Simulation summary

| Compound | Symmetry | Case | Theory | Specific surface energy [J/m²] | lab value |
|---|---|---|---|---|---|
| L21 Ni2ZrAl (110) surface | - | Ni2ZrAl termination above Ni2ZrAl | r²SCAN | 1.76 | - |
| Ca4InO5 | I4/m | (100) surface, ending in half a plane of InO over CaO | r²SCAN | 0.62 | - |
| NbPd3Zn2 (100) surface | P4/mmm, No. 123 | half a layer of NbZn2 termination above 3 Pd | r²SCAN | 1.97 | - |
| CuI (10-10) surface | P-3m1, No. 164 | CuI termination above CuI | r2SCAN+rVV10 | 0.20 | - |
| EuPt4In (100) surface | F-43m, No. 216 | half a layer of In termination above 2 Pt | r²SCAN | 1.43 | - |
| CdSO4 (010) surface | Cmcm, No. 63 | 2 O termination above S | r²SCAN | 0.61 | - |
| A-type Y2O3 | P-3m1 | (10-11) surface, ending in half a plane of O over Y | r²SCAN | 1.24 | Y2O3 (cubic, Ia-3): mean surface energy 1.66 J/m² (surface enthalpy) |
| Ca3Pt4Si4 (100) surface | Immm, No. 71 | Ca3Pt4Si4 termination above Ca3Pt4Si4 | r²SCAN | 1.18 | - |